When the complex formed by fluorine in an interstitial position and a boron atom occupying a carbon lattice site in 4H-CSi (4H polytype, charge -1, spin 1/2, on the quasi-cubic site of C, about Cs symmetry, nucleus: C with 4 Si at 1.87 to 1.89 Å, 3.02 Å from the atom with the most spin, mean of 2 alike) is calculated with r2SCAN on HSE06 geometries (remark: this charge is never the stable one; in a test radical the isotropic part was over 25% off the all-electron value), the isotropic HFCC for ¹³C is 14.0 MHz and the axial component b of the carbon-13 hyperfine tensor (A∥ = a + 2b) is 3.65 MHz. We ran DD-PBE0 on HSE06 geometries on the complex formed by a carbon interstitial and an arsenic substitutional in C [Fd-3m] (charge +2, spin 1/2, about Cs symmetry, nucleus: C with 3 C at 1.31 to 1.40 Å, part of the defect, 1.31 Å from the atom with the most spin) and found that its isotropic HFCC for ¹³C is -22.7 MHz, its axial component b of the carbon-13 hyperfine tensor (A∥ = a + 2b) is -2.45 MHz and its spin density integrated over the atom's Voronoi cell is 0.002 electrons.